Calculated properties

## shorted thin-film capacitor of wurtzite-structured Al$_{0.67}$Sc$_{0.33}$N(0001) with Ti-terminated TiN(111) as top and bottom electrodes, 8 cation planes thick, ordered alloy with zigzag chains of the rarer cation, rock-salt TiN strained to fit the film, abrupt single-domain model, with 1/3 N removed and 1/3 O added for each outermost cation at its top interface, polarized toward the top interface, planes counted from the interface that the polarization points away from
r²SCAN+rVV10 results
remark: not checked against measurements; the electrode is strained by up to 5.6%
out-of-plane polar shift between the cation and anion sublattices at cation layer 7: 0.50 Å

## metal–ferroelectric–metal stack (P4mm KNbO$_{3}$ (001) film, RhAl (001) electrodes with Rh termination, short-circuited), 16 cation planes thick, ending in NbO2 below and KO above, CsCl-type RhAl strained to fit the film, abrupt single-domain model, polarized toward the top interface, reached by spontaneous reversal from the opposite polarity, planes counted from the interface that the polarization points away from
r²SCAN+rVV10 results
remark: not checked against measurements; the electrode is strained by up to 5.6%
out-of-plane polar shift between the cation and anion sublattices at cation layer 7: 0.15 Å
out-of-plane polar shift between the cation and anion sublattices at cation layer 8: 0.09 Å
out-of-plane polar shift between the cation and anion sublattices at cation layer 9: 0.15 Å
out-of-plane polar shift between the cation and anion sublattices at cation layer 10: 0.09 Å
out-of-plane polar shift between the cation and anion sublattices at cation layer 11: 0.15 Å
out-of-plane polar shift between the cation and anion sublattices at cation layer 12: 0.09 Å

## (001)-oriented ferroelectric PbZr$_{0.5}$Ti$_{0.5}$O$_{3}$ film (P4mm) sandwiched between short-circuited TiN(001) electrodes, 17 cation planes thick, ending in PbO, ordered alloy, rock-salt TiN strained to fit the film, abrupt single-domain model, planes counted from the interface that the polarization points away from
r²SCAN+rVV10 results
remark: not checked against measurements; the electrode is strained by up to 5.5%
out-of-plane polar shift between the cation and anion sublattices at cation layer 7: 0.51 Å
out-of-plane polar shift between the cation and anion sublattices at cation layer 8: 0.38 Å
out-of-plane polar shift between the cation and anion sublattices at cation layer 9: 0.51 Å
out-of-plane polar shift between the cation and anion sublattices at cation layer 10: 0.38 Å
out-of-plane polar shift between the cation and anion sublattices at cation layer 11: 0.51 Å
out-of-plane polar shift between the cation and anion sublattices at cation layer 12: 0.38 Å

## SrVO$_{3}$(001)/wz-GaN(0001)/SrVO$_{3}$(001) heterostructure in short circuit with VO$_{2}$ electrode termination at both interfaces, 8 cation planes thick, cubic perovskite SrVO3 strained to fit the film, abrupt single-domain model, planes counted from the interface that the polarization points away from
r²SCAN+rVV10 results
remark: not checked against measurements; an electrode reconstructed
out-of-plane polar shift between the cation and anion sublattices at cation layer 7: 0.61 Å
out-of-plane polar shift between the cation and anion sublattices at cation layer 8: 0.61 Å

## a shorted capacitor of polar (Pca21) HfO2 (001) between W(110) electrodes, 8 cation planes thick, bcc W strained to fit the film, abrupt single-domain model, polarization counted from cubic fluorite, with 1/2 O added and 1/2 H added for each outermost cation at its top interface, polarized away from the top interface, planes counted from the interface that the polarization points away from
r²SCAN+rVV10 results
remark: not checked against measurements
out-of-plane polar shift between the cation and anion sublattices at cation layer 7: 0.31 Å

## shorted capacitor of tetragonal (P4mm) BaTiO3 (001) between Ru(0001) electrodes, 11 cation planes thick, ending in BaO, hcp Ru strained to fit the film, single domain, planes counted from the interface that the polarization points away from
r²SCAN+rVV10 results
remark: not checked against measurements; an interface reacted
out-of-plane polar shift between the cation and anion sublattices at cation layer 7: 0.14 Å
out-of-plane polar shift between the cation and anion sublattices at cation layer 8: 0.15 Å
out-of-plane polar shift between the cation and anion sublattices at cation layer 9: 0.14 Å
out-of-plane polar shift between the cation and anion sublattices at cation layer 10: 0.14 Å
out-of-plane polar shift between the cation and anion sublattices at cation layer 11: 0.17 Å

## a shorted capacitor of wurtzite Al0.67Sc0.33N (0001) on Mo(110) and under W(110), 8 cation planes thick, ordered alloy with zigzag chains of the rarer cation, bcc Mo and bcc W strained to fit the film, abrupt single-domain model, polarized away from the top interface, planes counted from the interface that the polarization points away from
r²SCAN+rVV10 results
remark: not checked against measurements
out-of-plane polar shift between the cation and anion sublattices at cation layer 7: 0.51 Å
out-of-plane polar shift between the cation and anion sublattices at cation layer 8: 0.55 Å

## wurtzite Al$_{0.67}$Sc$_{0.33}$N(0001) film sandwiched between two W(110) electrodes under short-circuit boundary conditions, 8 cation planes thick, ordered alloy with zigzag chains of the rarer cation, bcc W strained to fit the film, abrupt single-domain model, with 2/3 N added for each outermost cation at its top interface, polarized away from the top interface, planes counted from the interface that the polarization points away from
r²SCAN+rVV10 results
remark: not checked against measurements; an electrode reconstructed
out-of-plane polar shift between the cation and anion sublattices at cation layer 7: 0.49 Å
out-of-plane polar shift between the cation and anion sublattices at cation layer 8: 0.52 Å

## polar orthorhombic Hf$_{0.5}$Zr$_{0.5}$O$_{2}$(111) thin film (space group Pca2_1) with iridium (111) top and bottom electrodes shorted together, 10 cation planes thick, ordered alloy, fcc Ir strained to fit the film, abrupt single-domain model, polarization counted from cubic fluorite, planes counted from the interface that the polarization points away from
r²SCAN+rVV10 results
remark: not checked against measurements
out-of-plane polar shift between the cation and anion sublattices at cation layer 7: 0.17 Å
out-of-plane polar shift between the cation and anion sublattices at cation layer 8: 0.17 Å
out-of-plane polar shift between the cation and anion sublattices at cation layer 9: 0.17 Å
out-of-plane polar shift between the cation and anion sublattices at cation layer 10: 0.23 Å